According to DFT-HSE06, monoclinic TlAlS2 (space group C2/c, #15) has a net magnetic moment μ of 0.00 μ_B/atom.
At the DFT-HSE06 level, rhombohedral NaLuSe2 (space group R-3m, #166) shows a computed Eg^dir of 3.91 eV.
At the DFT-PBE level, orthorhombic BaAl2 (space group Imma, #74) shows a net magnetic moment μ of 0.00 μ_B/atom.
At the r2SCAN+rVV10 level, CsKZrO3 (space group C2/m) shows a crystallographic density Dx of 5.07 g/cm³, an energy relative to competing phases of 85 meV per atom and a cohesive energy (E_coh) of 5.36 eV per atom.
According to DFT-PBEsol, mixed F/Br-terminated 3C-SiC(111) (Si face, F:Br = 2:1, ε = +2.5%) has a grafting energy of -0.938 eV per site.
According to DFT-r2SCAN, cubic Co2ZrPb (space group Fm-3m, #225) has an atomic volume of 16.0 Å3/atom.
At the the learned potential PET-MAD (on structures that it relaxed and DFT didn't) level, tetragonal Na4SiS4 (space group P-421c, #114) (ion: Na, by: vacancy) shows a sodium vacancy migration energy Em (machine-learning interatomic potential) of 0.17 eV and a MLIP migration energy for three-dimensional vacancy-mediated Na diffusion of 0.21 eV.
At the DFT-r2SCAN level, Gd3Sc3OsPd2 (space group P-62m) shows a net magnetic moment μ of 2.63 μ_B/atom.